Simulation summary

When the reaction Ru(chd)(CO)3* → Ru(CO)3* + chd* on Al-terminated RuAl(100) precovered with 22.3 Ru per nm² (1.61 nm² cell, chd: 1,3-cyclohexadiene) is calculated with harmonic transition-state theory on r2SCAN+rVV10//rev-vdW-DF2 (remark: the same calculation in rev-vdW-DF2 missed its lab check on clean surfaces' barriers; the surface itself rearranges; may include the slab's own magnetism; the layer rearranges into a higher form than its reference, and a lower one may exist; an adsorbate's ring lies on the surface, and has nearly left its metal; it may split as it lands; the barrier may be too high, as the path starts above the reactants' lowest state; the program warned about an electronic state; the search may have missed a lower arrangement of the layer; may be too fast, as any rise to the separated fragments isn't counted), the log10 of the forward rate constant in s⁻¹ (200 °C) is 8.9, the log10 of the forward rate constant in s⁻¹ (300 °C) is 9.7 and the log10 of the forward rate constant in s⁻¹ (400 °C) is 10.2.
We ran harmonic transition-state theory on RPBE//rev-vdW-DF2 on the reaction MoCp2Cl2* + O* → MoCpCl2* + cyclo[CH(O)CHCHCHCH]* on Mo(110) precovered with 9.1 O per nm² (simulation cell of 1.75 nm² in the surface plane) (remark: the barrier may be far too high, as the path may not begin at the reactant's lowest pose; only an estimate, as no saddle converged; may be too fast, as any rise to the separated fragments isn't counted) and found that its log10 of the forward rate constant in s⁻¹ (200 °C, per site at unit coverages) is -6.1, its log10 of the forward rate constant in s⁻¹ (300 °C, per site at unit coverages) is -2.8 and its log10 of the forward rate constant in s⁻¹ (400 °C, per site at unit coverages) is -0.5.
When the reaction AlH* → Al* + H* on Al-terminated D023-ZrAl3(110) is calculated with harmonic transition-state theory on rev-vdW-DF2 (remark: this method missed its lab check on barriers), the log10 of the forward rate constant in s⁻¹ (200 °C) is 9.1, the log10 of the forward rate constant in s⁻¹ (300 °C) is 9.8, the log10 of the forward rate constant in s⁻¹ (400 °C) is 10.3 and the log10 of the backward rate constant in s⁻¹ (300 °C, per site at unit coverages) is 8.1.
We ran harmonic transition-state theory on RPBE//rev-vdW-DF2 on the reaction cyclo[CCCH2CH2CCHCH2CH2]* + O* → cyclo[CCCH2CH2CCCH2CH2]* + OH* on Ir(100) and found that its log10 of the forward rate constant in s⁻¹ (200 °C, per site at unit coverages) is 2.3, its log10 of the forward rate constant in s⁻¹ (300 °C, per site at unit coverages) is 4.2, its log10 of the forward rate constant in s⁻¹ (400 °C, per site at unit coverages) is 5.5 and its log10 of the backward rate constant in s⁻¹ (300 °C, per site at unit coverages) is -0.2.